Task: estimate the PET-MAD-S 1.6 (machine-learned potential) result for Ni₁₂AlP₃ (P4/mmm) ((100)-plane biaxial strain: -0.8%).
Answer: average volume per atom 10 Å³ per atom

Q: What does r2SCAN meta-GGA give for a sheet of Pb2SSe?
A: The minimum optical phonon frequency ω_min at the Γ point (imaginary modes negative) is 33.25 cm-1.

Task: estimate the r2SCAN meta-GGA result for MgNbCu4 (F-43m).
Answer: average DOS within approximately ±0.2 eV of the Fermi level 0.731 states/eV per atom

Task: estimate the r2SCAN meta-GGA result for CaHgAs (C2/m).
Answer: average volume per atom 26 Å³ per atom

Task: estimate the DFT-LDA result for C₂₈H₁₆N₂ (C2/c) (applied [010]–[001] shear of +3.6%).
Answer: theoretical minimum vertical band gap 1.541 eV

Task: estimate the EAM (force field) result for Pd₃PtNi₆ (Cm) (ordered Cm structure with 41% unlike-atom pairs).
Answer: incompressibility 171 GPa

Task: estimate the HSE06+D3(BJ) result for C₈H₁₂P₄ (P1̄) (under 3 GPa).
Answer: theoretical minimum vertical band gap 2.751 eV and hole effective mass (harmonic mean over directions) 1.084 m0

Task: estimate the MACE-MPA-0 (machine-learned potential) result for Rb2LiCrI6 (P-3m1) (-2.25% biaxial strain in the (0001) plane, other dimensions held).
Answer: E_strain 3.145 meV per atom and mean biaxial stress (tension positive) -0.598 GPa

Task: estimate the r2SCAN+D3(BJ) result for CuV₃O₈ (C2/m) ((010)-plane biaxial strain: -1%) (remark: doubtful: the result may have an error that comes from the set-up or the analysis).
Answer: magnetization M 0.2 Bohr magnetons per atom

Task: estimate the PBEsol+U result for ErZrCo₂ (Fm3̄m) (remark: doubtful: the run may have ended in a false, metastable or unconverged electronic or spin state).
Answer: magnetization M 1.0 Bohr magnetons per atom

Task: estimate the r2SCAN meta-GGA result for Ta₂Sn (P6₃/mmc).
Answer: mass density 14.10 g/cm^3, mean nearest-neighbour (NN) spacing 2.793 Å, cell length a 4.813 Å, unit-cell parameter c 5.640 Å and d_avg (Ta site to first-shell neighbours) 3.028 Å

Task: estimate the DFT (PBEsol) result for LaYScAlO6 (R3) (+1.6% biaxial strain in the (0001) plane).
Answer: theoretical E_gap 4.2 eV

Q: What does SevenNet-l3i5 (machine-learned potential) give for CuZnTe₂ (P3m1)?
A: The minimum optical phonon frequency ω_min at the Γ point (imaginary modes negative) is 30.18 cm-1.

Task: estimate the evGW@r2SCAN result for ferroelectric LiNbO₃.
Answer: theoretical E_gap 5.7 eV
When LiNbO3 (R3c) is measured, the band gap is 4.0 eV (approximate value).

Q: What does EAM (force field) give for MoPtAu (Cmmm) (in the unit cell of MoPdPt)?
A: The incompressibility is 219 GPa.

Q: What does DD-r2SCANH give for ordered Cs₀.₅K₁.₅S (P4̄m2)?
A: The theoretical E_gap is 4.1 eV.

Q: What does HSE06 hybrid DFT give for ordered Fe₃Ga₀.₅In₀.₅ (P4/mmm) (in the unit cell of Fe₆GaAl) (remark: doubtful: it relaxed to a cell whose proportions differ from the given one's by over 8%)?
A: The magnetization M is 2.1 Bohr magnetons per atom.

Task: estimate the r2SCAN meta-GGA result for AgCu₂Al (P4/mmm).
Answer: average volume per atom 14 Å³ per atom

Q: What does r2SCAN meta-GGA give for ordered AlAs₀.₅Sb₀.₅ (R3m)?
A: The hole effective mass (harmonic mean over directions) is 0.255 m0.

Q: What does r2SCAN meta-GGA give for Fe₇Ga₃ (C2/m)?
A: The incompressibility is 146 GPa.

Q: What does HSE06+D3 give for C4H12F4O2Se2Sn2 (P-1) (-1.2% uniaxial strain along [100])?
A: The theoretical minimum vertical band gap is 5.111 eV.

Task: estimate the MACE-MPA-0 (machine-learned potential) result for RhAu₃Cu₄ (I4/mmm).
Answer: average volume per atom 15 Å³ per atom

Task: estimate the DFT-LDA result for Au₆InSb (Pmm2) ([100] axis strained uniaxially by +3%) (remark: doubtful: the k-mesh, or the interpolation on it, may be too coarse).
Answer: average DOS within approximately ±0.2 eV of the Fermi level 0.314 states/eV per atom

Task: estimate the HSE06 hybrid DFT result for ZnBi₂ (P3̄m1).
Answer: average Fermi velocity 9.051 10⁵ m/s